We ran TASK on V_Ge near the SiO₂/Si₀.₇₅Ge₀.₂₅(110) interface with Si₀.₇₅Ge₀.₂₅ coherently strained to Si (4.6 Å from the interface 2 plane, in Si₀.₇₅Ge₀.₂₅, coordinated to 4 Si) (remark: one site in one model; one charge is only metastable; a nearby site is lower; a lower state of another sort isn't counted; includes a wider rearrangement of the stack; the carrier is trapped on other atoms nearby; its rebonding leaves an atom further out short of a bond; the same calculation in HSE06 missed its lab check) and found that its transition level above valence band of Si0.75Ge0.25 (0/-1) is 1.80 eV and its transition level above valence band of Si0.75Ge0.25 (-1/-2) is -1.44 eV.
We ran DFT (r2SCAN) on a Si vacancy near the interface of HfO2/SiO2 on Si0.75Ge0.25(001) strained to Si (7.3 Å into the Si0.75Ge0.25 from interface 4, the lower (001) face of Si0.75Ge0.25 against SiO2, at a site bonded to 1 Ge + 3 Si) (remark: one site in one model; one charge is only metastable; a nearby site is lower; a lower state of another sort isn't counted; includes a wider rearrangement of the stack; the carrier is trapped on other atoms nearby; the same calculation in HSE06 missed its lab check) and found that its transition level above valence band of Si0.75Ge0.25 (+1/0) is -0.12 eV.
When interstitial H near the interface of pseudomorphic Si on Si0.75Ge0.25(001) (4.1 Å into the Si0.75Ge0.25 from interface 1, bonded to 2 Si at charge +1, bonded to 1 Si at charge -1) is calculated with hybrid DFT (HSE06) (remark: one site in one model; this method missed its lab check), the transition level above valence band of Si0.75Ge0.25 (+1/-1) is 0.53 eV, the transition level below conduction band of Si0.75Ge0.25 (+1/-1) is 0.48 eV, the transition level above valence band of Si (+1/-1) is 0.69 eV and the transition level below conduction band of Si (+1/-1) is 0.29 eV.